At the HSE06+D3(BJ) level, Sn3S5Se in P3m1 (on the lattice of V3S5Se) shows a computed band-gap energy of 0.00 eV.

According to r2SCAN+SOC, NbTa2VC2 in Pm has a computed band-gap energy of 0.00 eV.

According to HSE06, rhombohedral Mg4SnSe2Te3 in R3m, #160 has a computed band-gap energy of 0.37 eV.

At the AM05 level, orthorhombic intermetallic NbRu2 in Immm, #71 shows a computed band-gap energy of 0.00 eV.

At the LAK level, tetragonal In2CO in I-42d, #122 shows a computed band-gap energy of 0.38 eV.

At the r²SCAN level, SrCaWMoO8 in I-4 shows a computed band-gap energy of 4.13 eV.

According to r2SCAN0, trigonal Cd3Zn3SeTe5 in P3m1, #156 (at p = 0.5 GPa) has a computed band-gap energy of 2.12 eV.

According to HSE06, monoclinic HfSi2O6 in Cm, #8 has a computed band-gap energy of 4.54 eV.

According to HSE06, cubic Ba2MgSeO6 in Fm-3m, #225 (lattice parameters set to Ba2MgTeO6 values) has a computed band-gap energy of 2.41 eV.

At the PBEsol+DMFT level, tetragonal intermetallic Sc4RuIr3 in I4/mmm, #139 shows a computed band-gap energy of 0.00 eV.

When WSnO4 (Pnna) is measured, the band gap is 1.7 eV (α, orthorhombic). At the LAK level, WSnO4 in Pnna shows a computed band-gap energy of 1.74 eV.

Experimentally, unstrained PdIn (B2, Pm-3m) has a band gap of 0 eV (a metal, no gap). According to r2SCAN+rVV10, B2 PdIn (under biaxial strain of +2% in the (111) plane, other dimensions fixed) has a computed band-gap energy of 0.00 eV.